Simulation summary

DFT (r2SCAN) predicts that ZrCo6P4 (zirconium cobalt phosphide) (space group P-6m2, No. 187) ((10-10) in-plane biaxial strain of +2.4%) has a unit cell dimension c of 3.531 Å, a volumetric mass density of 7.404 g/cm3, a mean distance to the closest neighbouring atom of 2.233 Å, a shortest P–neighbor distance in the first coordination shell of 2.145 Å, a longest P–neighbour distance in the first coordination sphere of 2.377 Å and a lattice strain Δd/d0 of the (10-10) planes of -1.813 %.
MACE-MPA-0 (machine-learned potential) gives Sr2TiSnO6 (strontium titanium tin oxide) (space group Fm-3m, No. 225) a volume of 13.0 Å^3/atom.
SevenNet-l3i5 (machine-learned potential) predicts that Co2RhNi2Al5 intermetallic (space group P4mm, No. 99) has a bulk elastic modulus of 175 GPa.
DFT-LDA predicts that TaRuAgAl intermetallic (space group F-43m, No. 216) has a volume of 15.2 Å^3/atom.
DFT (PBEsol) predicts that Pb5Ge6C (space group Pm, No. 6) has a heat of formation of 0.34 eV atom⁻¹.
HSE06@PBE gives GeSi13 (space group Cm) a computed band gap of 1.11 eV.
DFT (PBEsol) gives Co3Ni intermetallic (space group Pmmn, No. 59) a volume of 10.4 Å^3/atom.
DFT (PBEsol) predicts that SrEu4Ag5 intermetallic (space group P4/mmm, No. 123) has a heat of formation of -0.28 eV atom⁻¹.